DFT-HSE06 predicts that Ta in an interstitial position (Ta_i) in ZB GaAs (charge state +2, 3 unpaired electrons) has a separation between the tantalum atom and each of its 4 nearest gallium atoms of 2.67 Å, a stretching force constant between tantalum and each of its 4 nearest gallium atoms of 4.9 eV/Å², a separation between the tantalum atom and each of its 6 nearest arsenic atoms of 2.84 Å and a stretching force constant between tantalum and each of its 6 nearest arsenic atoms of 2.6 eV/Å².